formula	system	theory	shortest In–O(ligand) bond length [angstrom]	longest bond length from In to the ligand's O [Å]	r_min(In–O_water) [angstrom]	length of the longest indium–water bond [angstrom]
aqueous [In(NO3)2(H2O)4]⁺	octahedral, singlet, ligand bound by 2 O; ligand, in any protonation state: nitrate	B3LYP-D4/C-PCM with no outer waters	2.183	2.191	2.205	2.211